DFT results

With HSE06 ΔSCF on r2SCAN geometries, we obtain for the metal atom (of those within 4 Å) whose 1s level changes most at interstitial H (charge +1) in amorphous InGaZnO<sub>4</sub> cooled from the melt at 3 K/ps (remark: not checked against measurements; a learned potential made the glass; without the cell's charged background, about 0.2 eV higher per unit of positive charge; most sites include a lasting rearrangement of the glass) an average Zn 2p binding energy shift for 6 sites occupied by Zn, with respect to the Zn average in the defect-free film of 0.19 eV, a ΔE<sub>B</sub>(Zn 2p) relative to the Zn average in the defect-free film (minimum of 6 Zn sites) of -0.21 eV and a XPS binding-energy shift of Zn 2p from the zinc average in the defect-free film (highest value among 6 sites where the probed atom is Zn) of 0.73 eV.